A Ga atom (bonded to 5 O; 2.90 Å from the defect) at an O vacancy holding two H (charge +2; as one H on metal and a hydroxyl; the missing O was bonded to 2 In and 2 Zn; nearest metals In at 2.0 Å, In at 2.2 Å, Zn at 2.2 Å, Zn at 2.3 Å and Ga at 3.4 Å) in amorphous InGaZnO4 of low density (5.24 g/cm³) was studied in HSE06 on r2SCAN geometries (remark: such values missed their lab check; a learned potential made the glass), where its ⁷¹Ga NMR quadrupolar coupling parameter C_Q equals -18.1 MHz.

A Ga atom (bonded to 4 O; 2.89 Å from the defect) at interstitial H (charge -1; as a hydroxyl; nearest metals Zn at 2.3 Å, Zn at 2.4 Å, Ga at 2.5 Å, Ga at 2.6 Å and In at 2.6 Å) in a-InGaZnO (In:Ga:Zn = 3:1:1) was studied in HSE06 on r2SCAN geometries (remark: such values missed their lab check; a learned potential made the glass; it may ionize in a larger cell; metals trap two of the electrons, and in HSE06 such forms are almost never as stable as charge +1), where its ⁷¹Ga NMR quadrupolar coupling parameter C_Q equals 20.7 MHz.

A Ga atom (bonded to 4 O; 3.03 Å from the defect) at an O vacancy holding two H (charge +2; as one H on metal and a hydroxyl; the missing O was bonded to 3 Ga; nearest metals Ga at 1.8 Å, Ga at 1.9 Å, Ga at 2.4 Å, Ga at 3.1 Å and Ga at 3.5 Å) in amorphous Ga2O3 was studied in HSE06 on r2SCAN geometries (remark: such values missed their lab check; a learned potential made the glass; the sign means little, as η is near 1), where its ⁷¹Ga NMR quadrupolar coupling parameter C_Q equals 18.0 MHz.

A Ga atom (bonded to 4 O; to 5 O without the defect; 2.47 Å from the defect) at interstitial H (charge +1; as a hydroxyl; nearest metals Zn at 2.4 Å, Ga at 2.5 Å, In at 2.7 Å, Zn at 2.8 Å and Ga at 3.1 Å) in amorphous In-Ga-Zn oxide (In:Ga:Zn = 2:1:1) was studied in LAK on r2SCAN geometries (remark: such values missed their lab check; a learned potential made the glass; the sign means little, as η is near 1), where its ⁷¹Ga NMR quadrupolar coupling parameter C_Q equals 18.3 MHz.

A Ga atom (bonded to 4 O at 1.80 to 1.89 Å) (the lower in coupling of 2 such) in amorphous oxide of In and Ga in the atomic ratio 2:1 (defect-free, quenched sample 1) was studied in LAK on r2SCAN geometries (remark: such values missed their lab check; a learned potential made the glass; the sign means little, as η is near 1), where its ⁷¹Ga NMR quadrupolar coupling parameter C_Q equals 18.1 MHz.

A Ga atom (bonded to 4 O at 1.83 to 1.89 Å) in amorphous oxide of Ga and Zn in the atomic ratio 2:1 (defect-free, quenched sample 2) was studied in LAK on r2SCAN geometries (remark: such values missed their lab check; a learned potential made the glass), where its ⁷¹Ga NMR quadrupolar coupling parameter C_Q equals -13.8 MHz.

A Ga atom (bonded to 4 O; 3.94 Å from the defect) at interstitial H (charge +1; as a hydroxyl; nearest metals Ga at 2.5 Å, Ga at 2.5 Å, Zn at 2.6 Å, Zn at 2.9 Å and Ga at 3.1 Å) in amorphous oxide of Ga and Zn in the atomic ratio 5:1 was studied in LAK on r2SCAN geometries (remark: such values missed their lab check; a learned potential made the glass), where its ⁷¹Ga NMR quadrupolar coupling parameter C_Q equals 10.3 MHz.

A Ga atom (bonded to 4 O; 3.51 Å from the defect) at an O vacancy holding two H (charge 0; as two H on metals; the missing O was bonded to 2 In, 1 Ga and 1 Zn; nearest metals In at 1.6 Å, Ga at 1.8 Å, Zn at 2.7 Å, In at 3.3 Å and Ga at 3.8 Å) in amorphous In-Ga-Zn oxide (In:Ga:Zn = 1:3:2) was studied in LAK on r2SCAN geometries (remark: such values missed their lab check; a learned potential made the glass; the structure isn't a minimum in HSE06; includes a lasting rearrangement of the glass), where its ⁷¹Ga NMR quadrupolar coupling parameter C_Q equals 21.0 MHz.